Hf5Si4 (P41212), Sb substituting for Si (site 1 of 2), 1 in 16 / SG4 (remark: doubtful: it includes the strain energy of another functional's geometry) / substitutional energy 1.2 eV
Sr5MgSn2O (Cm) / MS-PBEl (remark: doubtful: it includes the strain energy of another functional's geometry) / E_mix (ref. Sr6Sn2O and Mg6Sn2O, both P-3m1) -15.88 meV per atom
Co2AgAl4 (R-3m), (11-20) surface, 5.6 Å film / MS0 / electronic DOS in a window of about ±0.2 eV centered on the Fermi energy 0.486 states/eV per atom / spin polarisation of the electronic states near the Fermi level -19.79 % / largest on-site spin moment 1.596 Bohr magnetons
CrPO4F (C2/c) / r2SCAN (remark: doubtful) / calculated largest energy gap near the Fermi level 0.865 eV / calculated highest occupied to lowest unoccupied eigenvalue gap 0.111 eV
Mg2ZnGa9 (No. 123), neutral H interstitial defect (H_i), 24-atom supercell / PBEsol / electronic DOS in a window of about ±0.4 eV centered on the Fermi energy 0.337 states/eV per atom
UHg2(10-10) surface (No. 191), 8.8 Å thick film / PBEsol / magnetization M 1.2 μB per atom
In4AsP3S4 (Cm) / r2SCAN / enthalpy of formation -0.4 eV atom⁻¹
Sc2Co3Si (No. 194) / HSE06 / electronic DOS in a window of about ±0.4 eV centered on the Fermi energy 0.404 states/eV per atom
Fe5Al8 (No. 217) / WC / electronic DOS in a window of about ±0.4 eV centered on the Fermi energy 0.540 states/eV per atom / spin polarisation of the electronic states near the Fermi level -48.92 % / largest on-site spin moment 1.757 Bohr magnetons
LaY2InO (No. 123) / r2SCAN / electronic DOS in a window of about ±0.4 eV centered on the Fermi energy 0.659 states/eV per atom
LaYAgCu(110) surface (No. 216), 7.6 Å thick film / MS-PBEl / electronic DOS in a window of about ±0.2 eV centered on the Fermi energy 1.008 states/eV per atom
sphalerite ZnSe, Ni at the Zn position (Ni_Zn), doped with 12.5% nickel / r²SCAN+rVV10 / M_tot per cell 2 Bohr magnetons / largest on-site spin moment 1.304 Bohr magnetons
Ti8Ga4CN3 (No. 164) / HSE06 (remark: doubtful: it includes the strain energy of another functional's geometry) / enthalpy of formation -1.2 eV atom⁻¹
Nb4W2RuCu (No. 166) / HSE06 / electronic DOS in a window of about ±0.4 eV centered on the Fermi energy 0.419 states/eV per atom
Ag2BiF8 (No. 12) / optB88-vdW / electronic DOS in a window of about ±0.4 eV centered on the Fermi energy 0.389 states/eV per atom
La5IrGa2(100) surface (No. 55), 19.8 Å thick film / HSE06 (remark: doubtful: it includes the strain energy of another functional's geometry) / surface energy 0.7 J/m^2
Pt5Cu7(010) surface (No. 12), 12.1 Å thick film / PBEsol / work function 4.9 eV
Cd4SnSe5(100) surface (No. 139), 8.0 Å thick film / HSE06 / ionization energy 5.6 eV
Hf2S(11-20) surface (No. 164), 6.8 Å thick film / r2SCAN / surface energy 1.9 J/m^2
Li3RhH4 (No. 63), Co at the Rh position (Co_Rh), 1 out of 8 / HSE06 / calculated largest energy gap near the Fermi level 0.679 eV / calculated highest occupied to lowest unoccupied eigenvalue gap 0.679 eV
Sc2Ru3Al(100) surface (No. 65), 8.7 Å thick film / HSE06 / calculated band gap 0.0 eV
alpha-Ti3AlC2, B at the C position (B_C), 1 out of 16 / r2SCAN / electronic DOS in a window of about ±0.4 eV centered on the Fermi energy 0.305 states/eV per atom
NbW3Si8 (No. 123), Zn at the Si position (Zn_Si) (site 4 of 4), 1 out of 32 / r²SCAN+SOC / substitutional energy 1.2 eV
barite-type BaCrO4(100) surface, 9.0 Å thick film / rMS-RPBEl (remark: doubtful: it includes the strain energy of another functional's geometry) / surface energy 0.3 J/m^2
MnAsSeS3 (No. 2) / rev-vdW-DF2 / atomic volume 20 A^3/atom
BaTi2Nb2O6 (No. 123), neutral Ti vacancy (V_Ti), 33-atom simulation cell, with respect to the elemental phases / vdW-DF-cx (remark: doubtful: it includes the strain energy of another functional's geometry) / formation energy 4.7 eV
Zr8Au (No. 139) / PBEsol / atomic volume 21 A^3/atom
Pd5InSe (No. 123), Te at the Se position (Te_Se), 1 out of 4 / PET-OMat-S (machine-learned potential) / substitutional energy -0.3 eV
Li4Ba2SrCaBi4 (C2/m) / PBEsol / atomic volume 29 A^3/atom
TaRhP(001) surface (No. 62), 10.7 Å thick film / HSE06 / electronic DOS in a window of about ±0.2 eV centered on the Fermi energy 0.581 states/eV per atom
Au4In10Bi (No. 2), neutral B interstitial defect (B_i), 30-atom supercell / LDA / electronic DOS in a window of about ±0.4 eV centered on the Fermi energy 0.369 states/eV per atom
Mn3ReAl2 (No. 38) / r2SCAN / calculated band gap 0.0 eV